formula; symmetry; system; theory; magnetic moment [μB per atom]
FeCa₂P₂O₈; C2/m; -; PBE+U; 0.00
Cr₂TiZrN₄; P2/m; -; DFT (PBEsol); 0.51
Re₂SSe₂Te; P3̄m1; -; PBE+D3(BJ); 0.07
antiperovskite MgCCo₃; -; FM state; DFT (PBEsol); 0.21
Mn₂BiYO₇; Imma; -; r2SCAN meta-GGA; 0.55
VCa₂K₃O₆; Fddd; -; r2SCAN meta-GGA; 0.00
NiFeSi₂O₆; R3̄; +2% (0001) biaxial strain, out-of-plane dimension fixed; DFT (PBE); 0.60
Bi₂MnCd; P4/nmm; -; DFT (PBE); 0.00